First-principles data

amorphous In-Ga-Zn oxide (In:Ga:Zn = 4:1:1), Zn atom (bonded to 4 O; to 5 O without the defect; 2.51 Å from the defect) at an O vacancy (charge +2; the missing O was bonded to 3 In and 2 Zn; nearest metals In at 2.3 Å, Zn at 2.5 Å, In at 2.5 Å, Zn at 2.5 Å and In at 2.6 Å)
functional: HSE06 on r²SCAN geometries
remark: such values missed their lab check; a learned potential made the glass; includes a lasting rearrangement of the glass
⁶⁷Zn NQCC (C_Q): 19.6 MHz

amorphous phase of In-Ga-Zn-O with 2:1:3 cation stoichiometry, Zn atom (bonded to 4 O and 1 H; to 5 O without the defect; 1.99 Å from the defect) at an O vacancy holding two H (charge 0; as two H on metals; the missing O was bonded to 3 In and 1 Zn; nearest metals In at 2.0 Å, Zn at 2.3 Å, In at 2.5 Å, In at 2.5 Å and Zn at 2.6 Å)
functional: r2SCAN
remark: such values missed their lab check; a learned potential made the glass
⁶⁷Zn NQCC (C_Q): -15.3 MHz
EFG asymmetry parameter η: 0.19